Simulation summary

GFN1-xTB (tight binding) run on GeSiC (C2/m), Ga substituting for Si, 25% Ga finished: density of electronic states g(E) within roughly 0.4 eV on either side of the Fermi level = 0.129 states/eV per atom
DFT (LDA) run on CeIr3 (No. 166) (remark: doubtful: the average over energy may be far from the value at the Fermi level itself, and can even change the other way) finished: density of electronic states g(E) within roughly 0.4 eV on either side of the Fermi level = 1.529 states/eV per atom
DFT (PBEsol) run on CGe2Si2Sn (No. 1) finished: density of electronic states g(E) within roughly 0.4 eV on either side of the Fermi level = 0.187 states/eV per atom
DFT (PBEsol) run on Ni2Al5 (C2/m), neutral Al vacancy (next to 8 Al and 5 Ni), 28-atom cell finished: density of electronic states g(E) within roughly 0.4 eV on either side of the Fermi level = 0.361 states/eV per atom
DFT (r2SCAN) run on S4TaW (No. 187), Bi atom occupying a Ta lattice site (BiTa), substitution level 1/4 finished: density of electronic states g(E) within roughly 0.4 eV on either side of the Fermi level = 0.200 states/eV per atom
DFT (PBEsol) run on As2Sc2Se2Zr (No. 47), in-plane biaxial strain of +4.5%, (010)-oriented, i.e. {001} in the tetragonal setting finished: density of electronic states g(E) within roughly 0.4 eV on either side of the Fermi level = 0.415 states/eV per atom
PBE+D3 run on Li2Si3Zn (No. 8), neutral Li vacancy (VLi) (10-fold site), cell size N_atoms = 24 finished: density of electronic states g(E) within roughly 0.4 eV on either side of the Fermi level = 0.161 states/eV per atom
DFT (r2SCAN) run on chromium disilicide (No. 139) finished: density of electronic states g(E) within roughly 0.4 eV on either side of the Fermi level = 0.106 states/eV per atom
DFT (PBEsol) run on GaMgN (No. 129), neutral H interstitial (H_i), cell size N_atoms = 24 (remark: doubtful) finished: density of electronic states g(E) within roughly 0.4 eV on either side of the Fermi level = 0.098 states/eV per atom
DFT (PBEsol) run on PtNi3Si4 (Pm), neutral Ni vacancy (site 3 of 3), 32-atom cell finished: density of electronic states g(E) within roughly 0.4 eV on either side of the Fermi level = 0.310 states/eV per atom
DFT (PBE) run on CNbTa (No. 156), neutral Nb vacancy (VNb), cell size N_atoms = 27 finished: density of electronic states g(E) within roughly 0.4 eV on either side of the Fermi level = 0.458 states/eV per atom
DFT (PBE) run on ordered TiSi0.5Ge0.5 (No. 10), neutral Ti vacancy (VTi), cell size N_atoms = 24 finished: density of electronic states g(E) within roughly 0.4 eV on either side of the Fermi level = 0.702 states/eV per atom